At the r²SCAN level, P_As in zircon-type lutetium arsenate (1 out of 8) shows a substitution energy of -3.99 eV.

According to GGA-PBE, Hg3Zn3Te2SSe3 (space group P31m) has a compression modulus of 44 GPa.

According to GGA-PBEsol, the (11-20) TlAlPAs surface (space group #156) (t_film = 10.3 Å) has an E_vac − E_VBM of 4.97 eV.

At the MS2 level, a nanosheet of indium monotelluride (InTe) shows an E_vac − E_VBM of 5.59 eV.

At the r2SCAN+D3(BJ) level, Ta_W in 2H-tungsten disulfide (space group #194) (1 out of 8) shows a substitution energy of -0.80 eV.

At the r²SCAN level, the (110) ordered Sn0.5Si0.5O2 surface (space group #141) (t_film = 11.6 Å) shows an E_vac − E_VBM of 8.31 eV.

According to PBEsol+D3(BJ), S_Se^{×} in Cd4SSeTe2 (space group #160) (32-atom supercell, referenced to the pure elements) (remark: doubtful: it includes the strain energy of another functional's geometry) has a defect formation enthalpy ΔHf of -0.15 eV.

According to HSE06@PBE, the (010) orthorhombic silver indium sulfide surface (t_film = 16.3 Å) has an electron affinity χ of 4.62 eV.